Simulation summary

compound & symmetry & case & experiment & method & magnetic moment [μB per atom] \\
\hline
FeCo3Ni3 (10-10) surface & P63/m, No. 176 & film thickness 11.3 Å & - & HSE06 & 1.60 \\
Fe4Zn3 (101) surface & I4/mmm, No. 139 & film thickness 8.6 Å & - & r2SCAN & 1.57 \\
ScMnSi & - & (100) film, about 8 Å thick (on the ordered crystal's own axes), with Fe for the outermost Mn & - & HSE06 & 0.81 \\
CrPdAs (10-10) surface & P-62m, No. 189 & film thickness 11.2 Å & - & PBEsol & 1.02 \\
L12 FePd3 & - & - & saturation moment per atom 1.1 μB (Cu3Au type, polycrystal, atomically ordered, extrapolated to 0 K, magnetisation) & r2SCAN & 1.11 \\
TiVGe & P4/nmm & (001) surface, 21.0 Å film & - & r2SCAN & 0.18 \\
Cs2RuCl6 (110) surface & Fm-3m, No. 225 & film thickness 7.2 Å & - & HISS & 0.22 \\
MnFe3Co (010) surface & Cm, No. 8 & film thickness 3.9 Å & - & HSE06 & 2.93 \\